Simulation summary

BN in F-43m, C on N's site next to O on N's site, charge +1, spin 1/2, about C1 symmetry, nucleus: B with 3 N at 1.53 to 1.54 Å and 1 C at 1.72 Å, 1.72 Å from the atom with the most spin / HSE06 hybrid DFT / quadrupole coupling eQVzz/h of ¹¹B: 1.07 MHz / field-gradient asymmetry η: 0.31 / net spin on the atom (in its Voronoi cell): 0.139 electrons / net s spin on the atom (in its PAW sphere): 0.009 electrons / net p spin on the atom (in its PAW sphere): 0.100 electrons